First-principles data

Ba2AuAl7 [P4mm] by r2SCAN → elastic constant (C11) 104 GPa, elastic constant (C12) 26.4 GPa, elastic constant (C13) 46.8 GPa, elastic constant (C33) 97.5 GPa, elastic constant (C44) 43.7 GPa, elastic constant (C66) 37.0 GPa
mitrofanovite Pt3Te4 by r²SCAN+rVV10 → elastic constant (C11) 161 GPa, elastic constant (C12) 64.4 GPa, elastic constant (C13) 39.4 GPa, elastic constant (C33) 62.0 GPa, elastic constant (C44) 34.8 GPa, elastic constant (C14) 18.9 GPa
Cs6Fe2O5 [Cm] by r²SCAN+U+rVV10 → elastic constant (C44) 9.2 GPa, elastic constant (C55) 9.4 GPa, elastic constant (C66) 13.9 GPa, elastic constant (C15) 11.0 GPa, elastic constant (C25) -1.5 GPa, elastic constant (C35) 2.3 GPa
C10H5ClO3 [P-1] by r²SCAN+rVV10 → elastic constant (C44) 5.4 GPa, elastic constant (C55) 9.0 GPa, elastic constant (C66) 4.4 GPa, elastic constant (C14) 0.2 GPa, elastic constant (C15) 0.6 GPa, elastic constant (C16) -3.2 GPa
La5GaSe8 [I-4] by r²SCAN+rVV10 → elastic constant (C11) 117 GPa, elastic constant (C12) 31.3 GPa, elastic constant (C13) 36.6 GPa, elastic constant (C33) 123 GPa, elastic constant (C44) 24.8 GPa, elastic constant (C66) 22.9 GPa
C14H20Cl2N4O4 [P-1] by r²SCAN+rVV10 → elastic constant (C11) 24.6 GPa, elastic constant (C12) 14.0 GPa, elastic constant (C13) 7.1 GPa, elastic constant (C22) 27.2 GPa, elastic constant (C23) 11.2 GPa, elastic constant (C33) 15.4 GPa
rhombohedral chromic bromide by r²SCAN+U+rVV10 → elastic constant (C15) -1.8 GPa
Ti4Rh3Cu4 [Immm] by r2SCAN → elastic constant (C11) 251 GPa, elastic constant (C12) 169 GPa, elastic constant (C13) 115 GPa, elastic constant (C22) 229 GPa, elastic constant (C23) 151 GPa, elastic constant (C33) 280 GPa
NiCu [C2/m] by r2SCAN → elastic constant (C11) 308 GPa, elastic constant (C12) 129 GPa, elastic constant (C13) 140 GPa, elastic constant (C22) 295 GPa, elastic constant (C23) 149 GPa, elastic constant (C33) 279 GPa
CaCu2SiSe4 [I-42m] by r2SCAN → elastic constant (C11) 88.8 GPa, elastic constant (C12) 61.0 GPa, elastic constant (C13) 51.0 GPa, elastic constant (C33) 48.5 GPa, elastic constant (C44) 20.4 GPa, elastic constant (C66) 10.2 GPa
CoSi64 [R-3m] by r2SCAN → elastic constant (C11) 197 GPa, elastic constant (C12) 54.6 GPa, elastic constant (C13) 42.8 GPa, elastic constant (C33) 202 GPa, elastic constant (C44) 58.7 GPa, elastic constant (C14) -12.4 GPa
AgMg2AlSe4 [I-42m] by r²SCAN+rVV10 → elastic constant (C11) 71.2 GPa, elastic constant (C12) 49.0 GPa, elastic constant (C13) 48.8 GPa, elastic constant (C33) 64.9 GPa, elastic constant (C44) 24.4 GPa, elastic constant (C66) 25.1 GPa